Simulation summary

formula & space group & system & theory & remark & surface energy [J/m²] \\
\hline
tetragonal Pd$_2$Ag$_2$Al(110) surface & I4/mmm & 4.1 Å film & HSE06 & doubtful: it includes the strain energy of another functional's geometry & 1.17 \\
Ni5Si & Pmmn & (001) surface, 9.8 Å film & WC & doubtful: it includes the strain energy of another functional's geometry & 2.92 \\